Calculated properties

When YNbSi (P4/nmm, no. 129) is calculated with OFR2, the near-Fermi-level density of states (DOS, window half-width ≈ 0.2 eV) is 1.038 states/eV per atom. We ran PBEsol on Ir5Ni (P4/mmm) (+1% biaxial strain in the (110) plane) and found that its near-Fermi-level density of states (DOS, window half-width ≈ 0.2 eV) is 1.093 states/eV per atom, its energy difference ΔE with respect to the unstrained lattice is 4.858 meV per atom and its mean in-plane normal stress in the tension-positive convention is 5.708 GPa. We ran HSE06 on Ti4C3 (R3m) (on the lattice of Mo4C3) and found that its near-Fermi-level density of states (DOS, window half-width ≈ 0.2 eV) is 0.432 states/eV per atom. When Ni2In-type Mg<sub>2</sub>Sn is calculated with r²SCAN+rVV10, the near-Fermi-level density of states (DOS, window half-width ≈ 0.2 eV) is 0.378 states/eV per atom. When NbRh (P4/mmm, no. 123) is calculated with MS2, the near-Fermi-level density of states (DOS, window half-width ≈ 0.2 eV) is 0.812 states/eV per atom and the mean magnitude of the group velocity on the Fermi surface is 6.218 10⁵ m/s. When AgNiZn<sub>2</sub> (P4/mmm, no. 123) (lattice fixed to that of RhNiZn<sub>2</sub>) is calculated with r²SCAN+rVV10, the near-Fermi-level density of states (DOS, window half-width ≈ 0.2 eV) is 0.389 states/eV per atom, the mean magnitude of the group velocity on the Fermi surface is 7.725 10⁵ m/s and the maximum atom-resolved spin moment is 0.000 Bohr magnetons. When ordered Ta<sub>2</sub>Ge<sub>0.5</sub>Si<sub>0.5</sub> (I422, no. 97) is calculated with HSE06, the near-Fermi-level density of states (DOS, window half-width ≈ 0.2 eV) is 0.409 states/eV per atom. When SrPdCuGe2 (I-4m2) is calculated with r²SCAN, the near-Fermi-level density of states (DOS, window half-width ≈ 0.2 eV) is 0.452 states/eV per atom. When Ga<sub>3</sub>PSb<sub>2</sub> (P3m1, no. 156) is calculated with optB86b-vdW, the near-Fermi-level density of states (DOS, window half-width ≈ 0.2 eV) is 0.050 states/eV per atom. We ran r²SCAN+rVV10 on CoNi<sub>3</sub> (R-3m, no. 166) and found that its near-Fermi-level density of states (DOS, window half-width ≈ 0.2 eV) is 1.053 states/eV per atom, its mean magnitude of the group velocity on the Fermi surface is 3.482 10⁵ m/s, its spin polarisation of the electronic states near the Fermi level is -73.52 % and its maximum atom-resolved spin moment is 1.933 Bohr magnetons. In the lab, CoNi3 (Fm-3m) shows an ordered moment of 1.9 μB (for Co, neutron diffraction). We ran SCAN on Zn<sub>6</sub>Ag<sub>2</sub>B (Fm-3m, no. 225) (remark: doubtful) and found that its near-Fermi-level density of states (DOS, window half-width ≈ 0.2 eV) is 0.354 states/eV per atom. We ran HSE12s on NiCuGaAl (F-43m, no. 216) and found that its near-Fermi-level density of states (DOS, window half-width ≈ 0.2 eV) is 0.171 states/eV per atom and its mean magnitude of the group velocity on the Fermi surface is 14.13 10⁵ m/s. We ran r²SCAN on Ti<sub>2</sub>InAlC (P4/mmm, no. 123) (lattice fixed to that of Sc<sub>2</sub>InAlC) and found that its near-Fermi-level density of states (DOS, window half-width ≈ 0.2 eV) is 0.923 states/eV per atom, its orientationally averaged unscreened plasma frequency is 3.612 eV, its unscreened plasma energy in the basal plane is 3.624 eV, its c-axis unscreened plasma energy is 3.586 eV, its ρ × λ (directional average) is 12.40 10⁻¹⁶ Ω m² and its basal-plane resistivity scaling figure of merit (ρ<sub>0λ</sub>) is 12.95 10⁻¹⁶ Ω m². We ran SOGGA11 on LaAg<sub>2</sub>Al<sub>2</sub> (I4/mmm, no. 139) (lattice fixed to that of LaAg<sub>2</sub>Sn<sub>2</sub>) and found that its near-Fermi-level density of states (DOS, window half-width ≈ 0.2 eV) is 0.889 states/eV per atom. When TiAg (Pmma, no. 51) is calculated with optB86b-vdW, the near-Fermi-level density of states (DOS, window half-width ≈ 0.2 eV) is 0.979 states/eV per atom, the mean magnitude of the group velocity on the Fermi surface is 2.949 10⁵ m/s, the spin polarisation of the electronic states near the Fermi level is 4.67 % and the maximum atom-resolved spin moment is 0.837 Bohr magnetons. When ordered Ba<sub>0.5</sub>Ca<sub>0.5</sub>N<sub>2</sub> (C2, no. 5) (under biaxial strain of -1% in the (001) plane) is calculated with r²SCAN, the near-Fermi-level density of states (DOS, window half-width ≈ 0.2 eV) is 0.459 states/eV per atom, the energy difference ΔE with respect to the unstrained lattice is 0.974 meV per atom and the mean in-plane normal stress in the tension-positive convention is -0.950 GPa. We ran HSE06 on SrPbP (P4/nmm, no. 129) (at p = 4.5 GPa) and found that its near-Fermi-level density of states (DOS, window half-width ≈ 0.2 eV) is 0.215 states/eV per atom. When HfWS<sub>2</sub>Se<sub>2</sub> (C2/m, no. 12) is calculated with HSE06, the near-Fermi-level density of states (DOS, window half-width ≈ 0.2 eV) is 0.451 states/eV per atom. We ran r²SCAN on TaNiCu4 (F-43m) and found that its near-Fermi-level density of states (DOS, window half-width ≈ 0.2 eV) is 0.611 states/eV per atom. We ran r²SCAN on Sr<sub>4</sub>CoCuAg<sub>2</sub>N<sub>2</sub> (I4/mmm, no. 139) and found that its near-Fermi-level density of states (DOS, window half-width ≈ 0.2 eV) is 0.388 states/eV per atom, its spin polarisation of the electronic states near the Fermi level is -18.01 % and its maximum atom-resolved spin moment is 1.614 Bohr magnetons. When Ca<sub>2</sub>RhPdGa (Imm2, no. 44) is calculated with PBEsol, the near-Fermi-level density of states (DOS, window half-width ≈ 0.2 eV) is 0.432 states/eV per atom, the G<sub>VRH</sub> is 32.59 GPa, the Hill-averaged Young's modulus is 85.64 GPa, the polycrystalline Poisson's ratio ν (Hill average) is 0.314, the aggregate compressional wave velocity V<sub>P</sub> is 4.533 km s⁻¹ and the speed of sound (shear waves, polycrystal) is 2.360 km s⁻¹. We ran HSE06 on NiInSn (I4/mmm, no. 139) and found that its near-Fermi-level density of states (DOS, window half-width ≈ 0.2 eV) is 0.270 states/eV per atom, its G<sub>VRH</sub> is 45.90 GPa, its Hill-averaged Young's modulus is 117.7 GPa, its elastic modulus C<sub>11</sub> is 144.2 GPa, its elastic modulus C<sub>12</sub> is 62.34 GPa and its elastic modulus C<sub>13</sub> is 47.90 GPa. When Cu<sub>3</sub>AuAl<sub>4</sub> (P4/mmm, no. 123) is calculated with MS0, the near-Fermi-level density of states (DOS, window half-width ≈ 0.2 eV) is 0.288 states/eV per atom. When HfNiCuAl (F-43m) is calculated with SCAN, the near-Fermi-level density of states (DOS, window half-width ≈ 0.2 eV) is 0.408 states/eV per atom and the mean magnitude of the group velocity on the Fermi surface is 4.461 10⁵ m/s. We ran r²SCAN+SOC on Ru<sub>7</sub>Pd (Im-3m, no. 229) and found that its near-Fermi-level density of states (DOS, window half-width ≈ 0.2 eV) is 1.844 states/eV per atom. We ran r²SCAN+SOC on Sc2TiN3 (P-3m1) (on the lattice of Sc2HfN3) and found that its near-Fermi-level density of states (DOS, window half-width ≈ 0.2 eV) is 0.255 states/eV per atom. We ran v2-sregTM on CaCu2AlS4 (I-42m) (on the lattice of CaAg2AlS4) (remark: doubtful: the average over energy may be far from the value at the Fermi level itself, and can even change the other way) and found that its near-Fermi-level density of states (DOS, window half-width ≈ 0.2 eV) is 0.380 states/eV per atom. When LaNi<sub>2</sub>SbAs (Cmcm, no. 63) is calculated with r²SCAN, the near-Fermi-level density of states (DOS, window half-width ≈ 0.2 eV) is 0.415 states/eV per atom. When MgPt<sub>2</sub>Ga (I4/mmm, no. 139) is calculated with AM05+SOC, the near-Fermi-level density of states (DOS, window half-width ≈ 0.2 eV) is 0.223 states/eV per atom and the mean magnitude of the group velocity on the Fermi surface is 10.04 10⁵ m/s. We ran r²SCAN+rVV10 on Ni<sub>2</sub>CuAl (P4/mmm, no. 123) and found that its near-Fermi-level density of states (DOS, window half-width ≈ 0.2 eV) is 0.252 states/eV per atom, its mean magnitude of the group velocity on the Fermi surface is 4.719 10⁵ m/s, its orientationally averaged unscreened plasma frequency is 4.046 eV, its unscreened plasma energy in the basal plane is 3.481 eV, its c-axis unscreened plasma energy is 4.987 eV and its ρ × λ (directional average) is 18.27 10⁻¹⁶ Ω m². When Mo2PtCu (Pmm2) is calculated with LAK, the near-Fermi-level density of states (DOS, window half-width ≈ 0.2 eV) is 0.507 states/eV per atom and the mean magnitude of the group velocity on the Fermi surface is 4.345 10⁵ m/s. When Mg2ZrN2 (P-3m1) is calculated with r²SCAN+SOC, the near-Fermi-level density of states (DOS, window half-width ≈ 0.2 eV) is 0.230 states/eV per atom.